{"formula": "TiAu4", "sg": "No. 87", "case": "(100) face, 12.9 Å thin film", "xc": "r2SCAN", "γ_surf [J m⁻²]": 1.6}
{"formula": "ScTiNi", "sg": "No. 62", "case": "(001) face, 7.3 Å thin film", "xc": "r2SCAN", "vacuum work function [eV]": 2.9}
{"formula": "CaLaCuTe3", "sg": "No. 11", "xc": "r²SCAN+rVV10", "electron effective mass m* [m_0]": 0.46}
{"formula": "K2BeO2", "sg": "No. 14", "case": "(010) face, 11.5 Å thin film", "xc": "HSEsol", "electron affinity (EA) [eV]": 1.1}
{"formula": "ordered CdSi0.75Ge0.25PAs", "sg": "No. 1", "xc": "vdW-DF3-opt2", "remark": "doubtful: it includes the strain energy of another functional's geometry", "mixing enthalpy with respect to Cc CdSiPAs and Cc CdGePAs [meV atom⁻¹]": 0.846}
{"formula": "Co4Ni3", "sg": "No. 176", "case": "neutral nickel vacancy, calculated in a cell of 28 atoms", "xc": "r2SCAN", "average DOS within approximately ±0.4 eV of the Fermi level [states/eV per atom]": 0.881, "spin polarization near the Fermi level [%]": -68.96, "highest spin magnetic moment among all atomic sites [μB]": 1.997}
{"formula": "CaV2O5", "sg": "No. 59", "xc": "SOGGA11", "calculated maximum bandgap in the neighbourhood of the Fermi energy [eV]": 2.540, "calculated occupied-unoccupied gap [eV]": 0.478}
{"formula": "L12 titanium trialuminide", "case": "(111) face, 11.4 Å thin film", "xc": "r2SCAN", "average DOS within approximately ±0.2 eV of the Fermi level [states/eV per atom]": 0.342}
{"formula": "CsK2Br3", "sg": "No. 164", "case": "neutral bromine vacancy (next to 3 Cs and 3 K), calculated in a cell of 24 atoms", "xc": "evGW0@r²SCAN", "calculated maximum bandgap in the neighbourhood of the Fermi energy [eV]": 4.264, "calculated occupied-unoccupied gap [eV]": 2.007}
{"formula": "Ti2RuSi2", "sg": "P4/mbm", "case": "(100) surface, 12.3 Å film", "xc": "PBEsol", "vacuum work function [eV]": 4.4}
{"formula": "ordered Cd0.2Zn0.8Se0.2Te0.8", "sg": "No. 8", "xc": "HSE06", "calculated maximum bandgap in the neighbourhood of the Fermi energy [eV]": 1.250, "calculated occupied-unoccupied gap [eV]": 1.250}
{"formula": "ZrNb3C4", "sg": "R-3m", "case": "neutral Zr-on-Nb antisite (site 1 of 2), 32-atom cell, from the pure elements", "xc": "r2SCAN", "ΔEf [eV]": -0.7}
{"formula": "ScRh4Ga3", "sg": "No. 166", "xc": "HSEsol", "average DOS within approximately ±0.4 eV of the Fermi level [states/eV per atom]": 0.210}
{"formula": "Nb2Se", "case": "(100) surface slab, roughly 14 Å in thickness, outermost Nb sites occupied by Ta", "xc": "PBEsol", "vacuum work function [eV]": 4.0}
{"formula": "La2AgZn3Ga4", "sg": "P-4m2", "case": "neutral Zn vacancy (4-fold site), 30-atom cell, from the pure elements", "xc": "PET-OMAD-S (machine-learned potential)", "ΔEf [eV]": 1.3}
{"formula": "Rb2PdH6", "sg": "No. 225", "case": "barium dopant on a rubidium site, site fraction 1/8", "xc": "PBEsol", "remark": "doubtful", "total spin moment per cell [μB]": 0.090, "highest spin magnetic moment among all atomic sites [μB]": 0.004}
{"formula": "Rb2LaOsO6", "sg": "Fm-3m", "case": "Ba substituting for La, 1 in 4", "xc": "SevenNet-l3i5 (machine-learned potential)", "substitutional energy [eV]": 3.3}
{"formula": "BiSbSe2Te", "sg": "No. 160", "case": "two-dimensional crystal, 2 monolayers", "xc": "r²SCAN+D4", "electron affinity (EA) [eV]": 4.7}
{"formula": "MnGeO3 (manganese metagermanate)", "sg": "No. 15", "case": "(001) face, 10.3 Å thin film", "xc": "HSE06", "remark": "not the ground state", "magnetic moment [Bohr magnetons per atom]": 1.0}
{"formula": "Ir2CoAl4", "sg": "No. 166", "case": "neutral antisite iridium on the aluminum sublattice (13-fold site), calculated in a cell of 28 atoms", "xc": "mBEEF", "average DOS within approximately ±0.4 eV of the Fermi level [states/eV per atom]": 0.549}
{"formula": "MgScIr2Ga2", "sg": "P-3m1", "case": "(11-20) surface, 4.3 Å film", "xc": "r2SCAN", "mean NN distance [Å]": 2.565, "film thickness t from the outermost nuclear positions [Å]": 2.976, "shortest interatomic distance [Å]": 2.520}
{"formula": "CsHgBiF6", "sg": "No. 149", "case": "(11-20) face, 9.4 Å thin film", "xc": "r2SCAN", "valence band maximum below the vacuum level [eV]": 6.7}
{"formula": "AlSnS2", "sg": "No. 166", "case": "neutral sulfur vacancy, 28-atom host supercell, chemical potentials taken from the elemental phases", "xc": "r2SCAN", "ΔEf [eV]": 1.3}
{"formula": "Fe3CoNi", "sg": "No. 160", "case": "(11-20) face, 4.9 Å thin film", "xc": "PBEsol", "remark": "not the ground state", "γ_surf [J m⁻²]": 2.7}